Simulation summary

In experiments on V2S5 (phase not stated), the density is 3 g/cm³ (specific gravity). We ran HSE06+D3 on V<sub>2</sub>S<sub>5</sub> (vanadium pentasulfide) in Pmmn, #59 and found that its mass density is 2.437 g/cc, its average nearest-neighbor distance is 2.110 Å, its cell length a is 4.271 Å, its b lattice parameter is 13.73 Å, its length of lattice vector c is 6.094 Å and its mean radius of the first coordination shell around the sulfur site is 2.248 Å.